Computed values

Formula & Space group & Method & Single-particle level of the hole polaron measured from the VBM [eV] & Energy gain upon hole self-trapping [eV] \\
\hline
AlMgCsH$_{6}$ & #74 & r2SCAN & 1.35 & 0.12 \\
H$_{3}$P$_{7}$O$_{9}$ & #1 & r2SCAN+rVV10 & 1.48 & 0.59 \\